First-principles data

tetragonal Ca2AgGa6Sn (space group P-4m2, tetragonal), V_Ca^{×}, relative to the pure elements, supercell of 30 atoms by r2SCAN meta-GGA → formation energy 2.41 eV